DFT results

DFT-r2SCAN run on Fe₄Rh [R3̄m] finished: volume = 12.4 Å³ per atom